Simulation summary

r2SCAN+rVV10 gives FC6H4NH2 adsorbed on non-crystalline HfO$_{2}$ with 6.7 surface OH groups per square nanometer (surface cell area 1.19 nm²) (remark: not checked against measurements; one patch of a glass that a learned potential made) a non-dissociative adsorption energy (negative if bound) of -1.42 eV.

CCSD(T)//ωB97X-D3(BJ) predicts that the gas-phase ion-pair formation e⁻ + AlCl2 → AlCl⁺ + Cl⁻ + e⁻ (remark: not checked against measurements) has a thermochemical reaction threshold ΔE(0 K) of 8.68 eV.

RPBE predicts that NiAl (CsCl prototype), Σ3 (112)[1$\bar{1}$0] symmetric tilt grain boundary, Zr on Al site (one impurity atom per 0.80 nm²) (remark: not checked against measurements) has a lowest segregation energy, referenced to a substitutional site in bulk NiAl (negative values favour segregation) of -0.14 eV.

transition-state theory on optB88-vdW//r2SCAN+rVV10 (no better than guessing on published processes) predicts that the initial uptake of tetrakis(dimethylamido)hafnium after the inhibitor (dimethylamino)trimethylsilane (100 Pa; a layer with a one-molecule gap in each cell wherever it stays) on bare W(110) versus amorphous HfO2 with 6.7 OH per nm² (precursor at 10 Pa) (remark: r2SCAN+rVV10 missed its lab check on sticking probabilities; first steps on ideal surfaces, not a film's selectivity; one patch of a glass that a learned potential made; this approach missed its lab check on selectivity; uptake on HfO2 is rough; uptake on W(110) may be too high) has a log10 of the W(110)/HfO$_{2}$ uptake rate ratio at 150 °C of 0.0 and a log10 of the W(110)/HfO$_{2}$ uptake rate ratio at 250 °C of 0.1.

r2SCAN+rVV10 gives the reaction Sc-O + H2O → Sc-OH + H-O of one molecule with one Sc-O bond in amorphous-phase Sc$_{2}$O$_{3}$ (at one 2.11 Å bond picked for a low transition state and for a low product, with the attacked Sc bonded to 6 O, and the leaving O to 4 Sc at angles of 101°, 104° and 113° to the bond) (remark: this method missed its lab check on reaction energies; a learned potential made the glass; other bonds change too; the search is unsure in glasses with a metal; the attacked bond doesn't fully break) a Gibbs free energy of reaction at 25 °C with each gas at 1 bar of -0.44 eV, a Gibbs free energy of reaction at 400 °C with each gas at 1 bar of 0.19 eV and a Gibbs free energy of reaction at 900 °C with each gas at 1 bar of 1.00 eV.

HSE06 on r2SCAN geometries gives substitutional O on the N site at a mixed-type threading dislocation with b = a + c in GaN (P6$_{3}$mc) (b = (1/3)⟨11-23⟩, u = [0001], gliding on (1$\bar{1}$00), lowest-energy core of those found, linear defect density 1/(10.4 Å)) (remark: the same calculation in r2SCAN missed its lab check in Si; may not be converged with the cell's size) a dislocation binding energy of the defect with charge +1, positive if attractive of 1.36 eV.

transition-state theory on rev-vdW-DF2//r2SCAN+rVV10 gives the reaction Si-H* + HfCp2Me2 → Si-Me* + HfH(C5H5)2Me (HfCp2Me2 = bis(cyclopentadienyl)dimethylhafnium) on Si(100)-(2×1), with one H on each dimer atom (1.18 nm² cell, gas at 10 Pa) (remark: this method missed its lab check on sticking probabilities; with estimated vibrations) a log10 of the site-normalised net rate (s⁻¹) at 150 °C, parallel reactions not considered of -10.6, a log10 of the site-normalised net rate (s⁻¹) at 250 °C, parallel reactions not considered of -9.1, a log10 of the site-normalised net rate (s⁻¹) at 350 °C, parallel reactions not considered of -8.1 and a log10 of the site-normalised net rate (s⁻¹) at 450 °C, parallel reactions not considered of -7.3.

r2SCAN+rVV10 gives Sn-doped Sr$_{4}$Ti$_{3}$O$_{10}$ (Ruddlesden-Popper phase, 1 Ti replaced per 2 formula units) (C2/m structure at its equilibrium lattice parameters) (remark: not checked against measurements) an average bond length at the Sr sites of 2.698 Å, a minimum bond length around Sr of 2.471 Å, an effective number of nearest neighbors around Sr of 9.8, a maximum strontium offset with respect to its site in the ideal structure of 0.06 Å, an average bond length at the Ti sites of 1.955 Å and a minimum bond length around Ti of 1.933 Å.